NaCl-type lanthanum monoxide
functional: r2SCAN
specific capacity for lithium down to 0.05 V: 0 mAh/g